Simulation summary

compound & system & theory & binding energy per unit area between the two layers [J m⁻²] \\
\hline
indium monosulfide (InS) & two-dimensional crystal, 180°-twisted bilayer with S in the hollow position & SevenNet-l3i5+D3(BJ) (machine-learned potential) & 0.252 \\